Simulation summary

Q: What does r²SCAN+U give for W2V2BiSmO12 (#7)?
A: The bulk modulus is 142 GPa.

Q: What does r²SCAN+U give for Ti2Cu3Na6GeO12 (#12)?
A: The bulk modulus is 115 GPa.

Q: What does r²SCAN+U give for Ni2Tl2O7 (#227)?
A: The bulk modulus is 206 GPa.

Q: What does DFT-LDA give for Be4FeB (#160)?
A: The bulk modulus is 203 GPa.

Task: estimate the r²SCAN result for Hf5Lu2N8 (#139).
Answer: bulk modulus 225 GPa

Task: estimate the r²SCAN+U result for V6PtHgBa10O24 (#147).
Answer: bulk modulus 61 GPa

Q: What does r²SCAN give for Mg3InAsSe3 (R3m)?
A: The bulk modulus is 51 GPa.

Task: estimate the r²SCAN+U+rVV10 result for Ni3Ca2O8 (#12).
Answer: bulk modulus 151 GPa

Q: What does GGA-PBEsol give for Zn2HfSnN4 (Pc)?
A: The bulk modulus is 151 GPa.

Q: What does r²SCAN give for Nb4TiO5 (#123)?
A: The bulk modulus is 253 GPa.

Task: estimate the r²SCAN result for yttrium tungstate (#167).
Answer: bulk modulus 49 GPa

Q: What does r²SCAN give for B6C (R-3m)?
A: The bulk modulus is 221 GPa.